| formula | space group | case | method | remark | result | experiment |
|---|---|---|---|---|---|---|
| Ag3Ti | Imm2, No. 44 | - | PET-MAD-S 1.6 (machine-learned potential) | - | Debye temperature derived from elastic moduli 242.4 K | - |
| NaNbO3 | R3c | - | PBE0@PBE | - | computed band-gap energy 5.27 eV | NaNbO3 (Pbcm): band gap 3.4 eV (photoconductivity) |
| HgSe2Zn | P3m1, No. 156 | (11-20)-oriented surface, t_film = 4.2 Å | PBE+D3(BJ) | - | ionization potential 5.87 eV | - |
| HfS4Sn | P2_1, No. 4 | (100)-oriented surface, t_film = 6.2 Å | DFT (PBEsol) | - | ionization potential 6.63 eV | - |
| Al4S2SeTe | P3m1, No. 156 | Cl_S defect (site 1 of 2), 1/8 substitution | PBE+D3(BJ) | doubtful | total spin magnetic moment of the cell 0.126 μB; maximum site-projected spin moment 0.006 μB | - |
| YTh3P8 | Pm | Cl substituting for P (site 7 of 8), 1 in 16 | r2SCAN meta-GGA | - | lattice constant a 7.185 Å; unit cell dimension b 3.843 Å; lattice parameter c 9.393 Å; average nearest-neighbor distance at the 7-coordinate dopant site 3.092 Å; relative change in mean atomic volume 1.174 % | - |
| InN4ScY2 | R3m, No. 160 | C_N defect (next to 3 In and 3 Y), doped with 25% carbon | DFT (PBEsol) | - | lattice constant a 3.365 Å; lattice parameter c 32.91 Å; average nearest-neighbor distance at the 6-coordinate dopant site 2.419 Å; relative change in mean atomic volume 2.882 % | - |
| B2CrFe | Pmc2_1, No. 26 | (010)-oriented surface, t_film = 8.1 Å | DFT (PBEsol) | - | work function φ 4.61 eV | - |
| Sn3CSi12 | P3m1 | - | vdW-DF2 | doubtful: it includes the strain energy of another functional's geometry | enthalpy of formation 0.30 eV per atom | - |
| Al5Mo | P6_322, No. 182 | - | AM05 | - | average DOS within approximately ±0.4 eV of the Fermi level 0.202 states/eV per atom | - |
| GaSb (gallium(III) antimonide) | - | - | DFT (PBE) | doubtful: the k-mesh, or the interpolation on it, may be too coarse | polycrystalline longitudinal sound velocity 3.683 km s⁻¹; speed of sound (shear waves, polycrystal) 1.960 km s⁻¹; Debye temperature derived from elastic moduli 208.8 K | longitudinal speed of sound 4.26 km/s (298 K), transverse speed of sound 2.52 km/s, Debye temperature 265 K (bulk value) |
| Cd2S5Zn3 | R3m, No. 160 | (11-20)-oriented surface, t_film = 7.8 Å | DFT (PBEsol) | - | electron affinity χ 3.96 eV | - |
| Ga3PSb2 | I-4m2 | (100) surface, 8.5 Å film | r2SCAN+D3(BJ) | - | electron affinity χ 4.21 eV | - |
| rocksalt caesium chloride | Fm-3m, No. 225 | (001)-oriented surface, t_film = 3.4 Å | HSE06 hybrid DFT | - | electron affinity χ 1.02 eV | - |
| GeSi7Sn4 | Cm, No. 8 | - | HSE06 hybrid DFT | - | computed band-gap energy 0.66 eV | - |
| clinopyroxene magnesium metagermanate | C2/c, No. 15 | (001)-oriented surface, t_film = 7.6 Å | DFT (PBEsol) | doubtful: the cell's symmetry or starting geometry may have kept it from a lower structure | average nearest-neighbor distance 1.802 Å; geometric slab thickness excluding atomic radii 6.457 Å; shortest interatomic distance 1.709 Å | - |